{"compound": "amorphous (SiO2)0.571(La2O3)0.19(MgO)0.238", "method": "a learned potential", "mass density (ρ) [g/cm^3]": 4.000, "number density [atoms/nm³]": 71.450, "average cation coordination number": 5.242}